DFT results

- LiSrRuF6 (space group P312): r2SCAN energy above hull 43 meV/atom, cohesive energy 4.60 eV/atom, density 4.07 g/cm³
- CuHgCoF6 (space group C2/c, No. 15): r²SCAN+U volume 13 Å³ per atom
- V2NiSi (space group P4/mmm, No. 123): r2SCAN unscreened plasma energy of free electrons 4.07 eV, least unscreened plasma energy over polarisations 2.93 eV, lowest plasmon 19.78 eV, plasmonic quality −ε1/ε2 at 633 nm 0.13, sunlight absorbed by an opaque piece 42 %, daylight through a 10 nm film 23 %
- HoRh2Ge2 (space group I4/mmm, No. 139): r2SCAN states at the Fermi level per eV per atom of its element (Ho 5d) 0.69, states at the Fermi level per eV per atom of its element (Rh 4d) 0.49, states at the Fermi level per eV per atom of its element (Ge 4s) 0.024, states at the Fermi level per eV per atom of its element (Ge 4p) 0.25
- Ge2VBr6 (space group C2/m, No. 12): r²SCAN+U+rVV10 shifted to the HSE06 gap refractive index at 589 nm (at 33° from a) 2.32, refractive index at 589 nm (along b) 2.43, refractive index at 589 nm (at 45° from c) 2.44
- AgMgInF6 (space group P42nm, No. 102): r2SCAN mean Bader charge (Ag) 0.80 e, mean Bader charge (Mg) 1.80 e, mean Bader charge (In) 2.21 e, mean Bader charge (F) -0.80 e
- LiAg2CuCl4 (space group Pmn21): r2SCAN hole mass (along b) 6.0 m_e, hole mass (along c) 11 m_e, hole mass (along a) 19 m_e
- Y4ZrP5 (space group I4/mmm): r2SCAN absorption of a small sphere in water (400 to 700 nm) 13 μm²/μm³, absorption of a small sphere in water (700 to 1350 nm) 6.1 μm²/μm³
- NaMnGe2Cl8 (space group P-1): r²SCAN+U+rVV10 net moment 0.0 μB per atom
- La5Sn3O (space group I4/mcm, No. 140): r2SCAN hydrostatic bulk modulus 48.9 GPa
- AcAg2F6 (space group C2/m, No. 12): r2SCAN resistivity times mean free path along worst axis 114 ×10⁻¹⁶ Ω m², spin polarisation of current -100 %
- LiIn2PaSe4 (space group P2/m, No. 10): r²SCAN+rVV10 hole mass (at 2° from the normal to the ab plane) 0.32 m_e, hole mass (along b) 1.8 m_e, hole mass (at 2° from a) 3.1 m_e